Simulation summary

When Mg10GdY (C2/m, #12) is calculated with PBEsol+U, the net magnetization is 0.63 Bohr magnetons per atom.

We ran PBEsol+SOC on NaTbO2 (I41/amd, #141) (ε_biax = +1% in the (001) plane, all other strains zero) and found that its net magnetization is 1.48 Bohr magnetons per atom.

We ran WC on Fe4Pd5 (I4/mmm, #139) and found that its net magnetization is 1.45 Bohr magnetons per atom.

We ran GGA-PBEsol on RuNiMgGa (F-43m) (on the lattice of RuNiZnGa) and found that its net magnetization is 0.00 Bohr magnetons per atom.

We ran r²SCAN on MnCo4Tl2In (Pmmm) and found that its net magnetization is 1.21 Bohr magnetons per atom.

We ran r2SCAN+rVV10 on D03 Fe3Ga (applied [001]–[110] shear of +6.75%) and found that its net magnetization is 1.89 Bohr magnetons per atom.

We ran r²SCAN on Ti6Co4CuAg (I4/mmm) and found that its net magnetization is 0.42 Bohr magnetons per atom.

We ran r²SCAN on LaMnFeSi2 (I-4m2) and found that its net magnetization is 1.23 Bohr magnetons per atom.

We ran mTASK on RbFeSe2 (C2/c, #15) ((010) in-plane biaxial strain of +1.6%) and found that its net magnetization is 0.00 Bohr magnetons per atom.

When Mg2VO3 (Immm) is calculated with r²SCAN, the net magnetization is 0.00 Bohr magnetons per atom.

We ran GGA-PBEsol on CrPt4 (I4/m) (remark: not the ground state) and found that its net magnetization is 0.21 Bohr magnetons per atom.

We ran HSE06 on Mn2VAl3 (P4/mmm, #123) and found that its net magnetization is 1.31 Bohr magnetons per atom.